{"compound": "Li2Pd2In", "space_group": "P41212", "method": "DFT-r2SCAN", "total magnetic moment per atom [μB per atom]": 0.00}
{"compound": "W3Mn3B4", "space_group": "Amm2", "method": "DFT-r2SCAN", "mean atomic volume [Å^3/atom]": 10.3}
{"compound": "ZrNI", "space_group": "P-3m1", "method": "DFT-r2SCAN", "total magnetic moment per atom [μB per atom]": 0.00}
{"compound": "MoAs2P2", "space_group": "C2/c", "method": "DFT-r2SCAN", "E_f [eV atom⁻¹]": -0.21}
{"compound": "cubic Mn₅Co₃Sb₄", "space_group": "P4̄3m, #215", "system": "double counting: fixed, kelvin: 600", "method": "PBEsol+DMFT at 600 K with a fixed double counting", "DMFT magnetic-ion character of the band-edge states (lesser of the two edge values, 0 if there is no gap or a broad band defines it) [%]": 0.0}
{"compound": "SrSO3", "space_group": "R3m", "method": "DFT-r2SCAN", "electronic dielectric permittivity ε_el (r2SCAN meta-GGA)": 3.02}
{"compound": "orthorhombic Tl₂TiO₃", "space_group": "Cmcm, #63", "method": "DFT-PBE", "mean atomic volume [Å^3/atom]": 17.6}
{"compound": "orthorhombic Ag₅Fe₃Al₂S₁₀", "space_group": "C222, #21", "method": "DFT-r2SCAN", "total magnetic moment per atom [μB per atom]": 0.00}